DFT results

Within RPBE, Ge on Ni's site in NiSi [Pnma] (remark: not checked against measurements) is found to have a relative formation energy of Ge (most stable site = 0) under extreme Ni-rich conditions, at which a native defect forms at no energy cost of 3.89 eV, a relative formation energy of Ge (most stable site = 0) under extreme Si-rich conditions, at which a native defect forms at no energy cost of 0.14 eV and a formation energy relative to the most stable Ge site, at the midpoint of the chemical potential range of 2.01 eV.

Within DFT (PBEsol), substitutional germanium on the silicon site in Mo3Si (trimolybdenum silicide) [Pm-3n, No. 223] (remark: not checked against measurements) is found to have a relative formation energy of Ge (most stable site = 0) under extreme Mo-rich conditions, at which a native defect forms at no energy cost of 0.00 eV, a relative formation energy of Ge (most stable site = 0) under extreme Si-rich conditions, at which a native defect forms at no energy cost of 0.00 eV and a formation energy relative to the most stable Ge site, at the midpoint of the chemical potential range of 0.00 eV.

Within DFT (PBEsol), substitutional germanium on the tungsten site in WSi2 (tungsten silicide) [I4/mmm, No. 139] (remark: not checked against measurements) is found to have a relative formation energy of Ge (most stable site = 0) under extreme W-rich conditions, at which a native defect forms at no energy cost of 8.32 eV, a relative formation energy of Ge (most stable site = 0) under extreme Si-rich conditions, at which a native defect forms at no energy cost of 0.43 eV and a formation energy relative to the most stable Ge site, at the midpoint of the chemical potential range of 4.38 eV.

Within DFT (PBEsol), substitutional germanium on the aluminum site in CuAl2 (copper dialuminide) [I4/mcm, No. 140] (remark: not checked against measurements) is found to have a relative formation energy of Ge (most stable site = 0) under extreme Cu-rich conditions, at which a native defect forms at no energy cost of 0.00 eV, a relative formation energy of Ge (most stable site = 0) under extreme Al-rich conditions, at which a native defect forms at no energy cost of 0.08 eV and a formation energy relative to the most stable Ge site, at the midpoint of the chemical potential range of 0.00 eV.